Formula, Symmetry, Case, Method, Remark, Result, experimental value
Mo2SeTe3, Cm, "sheet, 2 layers", rVV10, doubtful, electron affinity (EA) 4.4 eV, -
rubidium zinc oxide (Rb2Zn3O4), "C2/c, monoclinic", "neutral Zn-site vacancy (VZn) (site 2 of 2), 36-atom supercell, elemental reference states", mBEEF, doubtful: it includes the strain energy of another functional's geometry, defect formation energy 4.9 eV, -
hafnium tantalum platinum silicide (HfTaPt2Si2), "Pmn2_1, orthorhombic", -, r2SCAN+SOC, -, volume per atom 15 Å³/atom, -
RuRh2Pd, P4/mmm, "(110) surface, 3.8 Å film", mTASK, -, work function Φ 4.5 eV, -
Cs2AlH4F, P4/mmm, -, DFT-PBEsol, -, elastic Debye temperature θ_D 255.6 K; harmonic average of the effective mass of holes over crystal directions 0.841 m0, -
Sr2Li3AgAl2Se8, "P2, monoclinic", -, SevenNet-0 (machine-learned potential), doubtful, incompressibility 29 GPa, -
NiFe, R3m, "Co substituting for Ni (site 1 of 4), 25% Co", DFT-r2SCAN, -, density of states within about 0.4 eV of the Fermi energy 0.845 states/eV per atom; spin polarization around the Fermi energy -68.12 %; total magnetization of the cell 15.19 μB; highest spin magnetic moment among all atomic sites 2.921 μB, -
palladium niobium selenide (PdNb2Se6), "C2/m, monoclinic", "neutral Pd antisite on the Se site (PdSe) (site 1 of 3), 45-atom supercell, elemental reference states", DFT (LDA), doubtful: it includes the strain energy of another functional's geometry, defect formation energy 2.4 eV, -
francium copper antimonide (Fr3Cu3Sb2), "R-3m, rhombohedral", -, PET-MAD-S 1.6 (machine-learned potential), -, ΔE_f -0.3 eV/atom, -
ordered Cd0.6Hg0.4Se0.4Te0.6, "Cm, monoclinic", -, DFT-r2SCAN, -, volume per atom 33 Å³/atom, -
AlSiO3, P-31m, "(10-10) surface, 4.1 Å film", vdW-DF3-opt2, -, ionization potential 5.9 eV, -
quadruple perovskite LuFe4Cu3O12, -, -, DFT-PBEsol, -, density of states within about 0.4 eV of the Fermi energy 0.636 states/eV per atom; highest spin magnetic moment among all atomic sites 1.301 μB, -
rutile MgF2, P42/mnm, "Bi substituting for Mg, 1 in 8", revPBE0, "doubtful: differences from other cells or methods may come from unequal k-meshes, smearings or other settings", highest spin magnetic moment among all atomic sites 0.465 μB, -
ruthenium iridium oxide (RuIrO4), "I4_1md, tetragonal", -, MACE-MPA-0 (machine-learned potential), -, C44 96.98 GPa; Hill-averaged Poisson ratio 0.351; longitudinal sound velocity v_l (polycrystalline) 6.314 km/s; aggregate shear-wave velocity V_S 3.025 km/s; elastic Debye temperature θ_D 455.0 K, -
La2NTe, "P4/nmm, tetragonal", "(001) facet, film thickness 9.3 Å", DFT-r2SCAN, -, density of states within about 0.2 eV of the Fermi energy 0.485 states/eV per atom, -
chalcopyrite cadmium silicon arsenide, "I-42d, tetragonal", -, PET-OMat-S (machine-learned potential), -, volume per atom 25 Å³/atom, -
barium palladium arsenide (BaPdAs), "P-6m2, hexagonal", "(11-20) facet, film thickness 4.3 Å", DFT-r2SCAN, -, work function Φ 3.5 eV, -
Ti2HfMoC4, C2/m, "(010) surface, 7.7 Å film", DFT-PBEsol, -, theoretical bandgap energy 0.0 eV, -
lanthanum carbide (LaC8), "P6/mmm, hexagonal", "(10-11) facet, film thickness 6.3 Å", HISS+SOC, -, density of states within about 0.2 eV of the Fermi energy 0.133 states/eV per atom, -
alpha-boron, -, "(10-11) facet, film thickness 4.0 Å", HISS, -, theoretical minimum direct band gap 0.700 eV, "B (amorphous): smallest direct gap 1.38 eV (film, from spectral dependence of imaginary permittivity, optical constants)"
scandium bismuth selenide (Sc3Bi2Se), "C2/m, monoclinic", "Pb dopant on a Bi site (PbBi) (site 2 of 3), substituted fraction x = 1/12", DFT-PBEsol, -, substitution energy 0.5 eV, -
potassium zinc phosphide (KZnP), "P6_3/mmc, hexagonal", "(11-20) facet, film thickness 4.0 Å", DFT-r2SCAN, -, electron affinity (EA) 1.5 eV, -
copper zinc silicon selenide, "Pmn2_1, orthorhombic", "Pb dopant on a Si site (PbSi), substituted fraction x = 1/4", DFT-HSE06, doubtful: it includes the strain energy of another functional's geometry, substitution energy 1.3 eV, -
HfGeO4, I41/a, "Au substituting for Ge, 1 in 4", r2SCAN+rVV10, -, theoretical energy gap between occupied and unoccupied states 1.002 eV, -